Calculations on orthorhombic Ru2Cu2Co (Immm, orthorhombic) (on the lattice of Ru2Rh2Co) with PBEsol yield a lowest optical-branch frequency at the BZ center (negative for an imaginary mode) of 100.3 1/cm.

With HSE06, we obtain for monoclinic Ag2GaBTe2Se2 (C2, monoclinic) (remark: doubtful: it includes the strain energy of another functional's geometry) a mixing energy relative to Ag2GaBSe4 and Ag2GaBTe4 in the I-4 structure of 11.20 meV per atom.

With r²SCAN, we obtain for cubic Zr6ZnSn (Pm-3, cubic) an electron-phonon coupling strength λ of 0.687 and a conduction-electron mean free path at 300 K of 2.422 nm.

With WC, we obtain for trigonal HfNb2RuN4 (P3m1, trigonal) a density of electronic states g(E) within roughly 0.2 eV on either side of the Fermi level of 0.301 states/eV per atom.

Calculations on ScZrSi2Bi2 (P4mm) with SG4 yield a volume per atom of 21.1 A^3/atom.

Calculations on Lu5YO9 (P3m1) with PBEsol yield an orientationally averaged effective hole mass (harmonic average) of 0.933 m_0, a Hill shear modulus of 48.16 GPa, an E_VRH of 131.4 GPa, an elastic stiffness constant C11 of 270.2 GPa and an elastic stiffness constant C12 of 157.2 GPa.

Calculations on AuCd-type MoPt (+1% uniaxial strain along [001], other dimensions held) with OFR2 yield a calculated band gap of 0.00 eV.

Calculations on monoclinic Cd6SeS3Te2 (C2, monoclinic) (+2.4% shear strain between [100] and [010]) with PBEsol yield an energy difference ΔE with respect to the unstrained lattice of 1.068 meV per atom and a shear stress of 0.506 GPa.

With PBEsol, we obtain for Mg6NPSb2 (Fm-3m) (remark: doubtful) an εs of 50.7.

With PBEsol, we obtain for Li2InGaTe4 (I-4) (at 8 GPa) a relative permittivity εr (electronic contribution, averaged over directions) of 8.098, a n∞ (orientational average) of 2.846 and a linear birefringence (e-ray index minus o-ray index) of 0.022.

With r²SCAN, we obtain for tetragonal Li2GaAlO4 (I-4, tetragonal) a lowest optical-branch frequency at the BZ center (negative for an imaginary mode) of 257.0 1/cm.

Calculations on In4N2S2Se (C2/m) with PET-OMat-S (machine-learned potential) yield a volume per atom of 20.9 A^3/atom.

With WC, we obtain for Au3Sn4 (C2/m) a density of electronic states g(E) within roughly 0.2 eV on either side of the Fermi level of 0.377 states/eV per atom.

With PBEsol, we obtain for CuHgAl4 (P4/mmm) a volume per atom of 17.7 A^3/atom.

Calculations on tetragonal NbVCo2Sb2 (P-4m2, tetragonal) with rSCAN yield a total magnetic moment per atom of 0.33 μB per atom.

Calculations on rock-salt CdS (Fm-3m, cubic) (+1% uniaxial strain along [111]) with PBE0 yield a calculated smallest valence-to-conduction band gap at the same k-point of 3.141 eV. In experiments on unstrained CdS (P63mc), the band gap is 2.4 eV (295 K).

With SCAN0, we obtain for rhombohedral ordered Mg0.4Cd0.6S (R-3m, rhombohedral) (-2% biaxial strain in the (10-10) plane) a calculated band gap of 3.03 eV.

With mBEEF, we obtain for rhombohedral Sr2PdCu (R3m, rhombohedral) (-1% biaxial strain in the (11-20) plane) a density of electronic states g(E) within roughly 0.2 eV on either side of the Fermi level of 0.656 states/eV per atom and an average band velocity magnitude at EF of 4.821 10⁵ m/s.

Calculations on cubic ordered SrS0.75Se0.25 (Pm-3m, cubic) with PET-OMAD-S (machine-learned potential) yield a volume per atom of 27.4 A^3/atom.

Calculations on orthorhombic PtAl3 (Pmmn, orthorhombic) with LDA yield a density of electronic states g(E) within roughly 0.2 eV on either side of the Fermi level of 0.410 states/eV per atom.

With vdW-DF-C09, we obtain for monoclinic Ca2CN2I2 (C2/m, monoclinic) an enthalpy of formation of -1.54 eV per atom.

With r²SCAN, we obtain for orthorhombic Ga3AlP3Sb (Amm2, orthorhombic) a calculated smallest valence-to-conduction band gap at the same k-point of 0.794 eV.

Calculations on orthorhombic Pd5Mg (Cmmm, orthorhombic) with PBEsol yield a lowest optical-branch frequency at the BZ center (negative for an imaginary mode) of 125.5 1/cm.

With HSE06, we obtain for BeIn2SnAs2P2 (C2) a calculated band gap of 1.28 eV.

Calculations on Hf3Te2SH3Br3 (Cm) with r2SCAN+D3(BJ) yield an enthalpy of formation of -1.23 eV per atom.

With HSE06, we obtain for cubic Ti3GaC (Pm-3m, cubic) (remark: without LO-TO splitting) a top zone-centre optical mode of 727 1/cm.

Calculations on cubic CaLaPdZn (F-43m, cubic) with HSE06 yield a density of electronic states g(E) within roughly 0.2 eV on either side of the Fermi level of 0.706 states/eV per atom, an average band velocity magnitude at EF of 5.017 10⁵ m/s, a Hill shear modulus of 20.80 GPa, an E_VRH of 54.98 GPa, an elastic stiffness constant C11 of 77.50 GPa and an elastic stiffness constant C12 of 38.18 GPa.

With PBEsol, we obtain for orthorhombic MgCd2S2Se (Imm2, orthorhombic) an enthalpy of formation of -0.85 eV per atom.

Calculations on fluorite CaF2 (-1.5% uniaxial strain along [111]) with r²SCAN yield a lattice constant a of 5.442 angstrom, a volumetric mass density of 3.218 g/cc, an avg. NN distance rNN of 2.335 angstrom, a d_min(F–first shell) of 2.335 angstrom, a longest F bond length in the first coordination shell of 2.364 angstrom and a mean ε_trans of 0.493 %. As measured, unstrained CaF2 (CaF2 type, Fm-3m) has a density of 3.18 g/cm³. As measured, unstrained CaF2 (fluorite, Fm-3m) has a = 5.46 Å (298 K).

Calculations on tetragonal Al3P2As (I-4m2, tetragonal) with HSE06 yield a calculated band gap of 2.19 eV.

With r2SCAN+rVV10, we obtain for monoclinic ZrHfSe2Te2 (P2/m, monoclinic) a lowest optical-branch frequency at the BZ center (negative for an imaginary mode) of 58.65 1/cm.

With HSE06, we obtain for orthorhombic HfCoZn (Cmcm, orthorhombic) (+0.75% uniaxial strain along [100]) a density of electronic states g(E) within roughly 0.2 eV on either side of the Fermi level of 0.357 states/eV per atom, an energy difference ΔE with respect to the unstrained lattice of 0.484 meV per atom and an applied uniaxial stress (σ > 0 for tension) of 1.147 GPa.